Computed values

At the r2SCAN+rVV10 level, NbPd₄ (100) (I4/m) (film 12.5 angstroms in thickness) shows a density of states N(E) averaged over approximately EF ± 0.2 eV of 0.601 states/eV per atom. At the PET-OMat-S (machine-learned potential) level, a neutral Rh-on-Mg antisite (next to 1 Ir, 4 Mg, 3 Rh and 3 Sn) in Mg4IrRhSn2 (P-6m2) (32-atom cell, from the pure elements) shows a formation energy E_f of 0.16 eV. At the DFT (r2SCAN) level, neutral C at an interstitial site (Cᵢ) in Hf₃Zr₃TiN₈ (R3̄m) (periodic cell with 60 atoms) shows a density of states N(E) averaged over approximately EF ± 0.4 eV of 0.197 states/eV per atom. According to optB88-vdW, YZnNiGe2 (I-4m2) has a density of states N(E) averaged over approximately EF ± 0.4 eV of 0.259 states/eV per atom. According to HSEsol, a two-dimensional (2D) nanosheet of Ca₂MnI₆ (P3̄1m) (2-layer-thick film) has a maximum site-projected spin moment of 4.712 μB. At the DFT (r2SCAN) level, a C-for-N substitution (C_N) (site 1 of 4) in ScIn₃Al₄N₈ (C2) (substitution level 1/16) shows a total spin moment per cell of 1 μB and a maximum site-projected spin moment of 0.402 μB. At the hybrid DFT (HSE06) level, a neutral Al-on-vanadium antisite (Al_V) in VRh₆Al (P4/mmm) (periodic cell with 32 atoms) shows a density of states N(E) averaged over approximately EF ± 0.4 eV of 0.506 states/eV per atom. At the HISS level, a neutral Zr-on-Ti antisite (Zr_Ti) in a sheet of ZrTi₃Te₈ (periodic cell with 36 atoms) (remark: doubtful: this k-mesh is coarse for a metal) shows an E_vac − EF of 4.85 eV. At the DFT (r2SCAN) level, Mo substituting for V in Sr3MgV2O9 (P-3m1) (1 in 6) shows an a-axis lattice constant of 5.493 angstrom, a unit-cell parameter c of 6.742 angstrom, a mean distance between the dopant and its 6 nearest neighbours of 1.906 angstrom and a change in cell volume per atom of 1.364 %. At the DFT-PBEsol level, Y₂PdAuAl₄ (010) (Amm2) (film 4.3 angstroms in thickness) shows a γ_surf of 1.55 J/m2. At the DFT (r2SCAN) level, a neutral S self-interstitial (Sᵢ) in CaSb₂S₄ (P1) (28-atom supercell, referenced to the pure elements) (remark: doubtful: it includes the strain energy of another functional's geometry) shows a formation energy E_f of 0.66 eV. According to AM05, a C-for-P substitution (C_P) in Li₅PS (P4/mmm) (substitution level 1/8) has a computed largest energy gap near the Fermi level of 1.033 eV and a computed occupied-unoccupied gap of 0.000 eV. According to DFT (r2SCAN), a S-for-Te substitution (S_Te) (site 2 of 5) in Hg₇Se₂Te₅ (P1) (substitution level 1/10) has an a-axis lattice constant of 4.540 angstrom, a cell length b of 7.862 angstrom, a unit-cell parameter c of 13.57 angstrom, a mean distance between the dopant and its 4 nearest neighbours of 2.609 angstrom and a change in cell volume per atom of -2.184 %. According to DFT-PBEsol, a neutral Hf vacancy (V_Hf) (13-fold site) in Hf₆PdIn₂ (P6̄2m) (periodic cell with 27 atoms) has a density of states N(E) averaged over approximately EF ± 0.4 eV of 0.877 states/eV per atom. According to DFT-PBEsol, a neutral Hf vacancy in HfPtPd2 (Cmcm) (32-atom cell) (remark: doubtful: the average over energy may be far from the value at the Fermi level itself, and can even change the other way) has a density of states N(E) averaged over approximately EF ± 0.4 eV of 0.523 states/eV per atom. At the DFT (r2SCAN) level, a Ta-for-Nb substitution (Ta_Nb) in Cs₂NaNbOF₅ (I4mm) (substitution level 1/4) shows an a-axis lattice constant of 6.326 angstrom and a change in cell volume per atom of 0.137 %.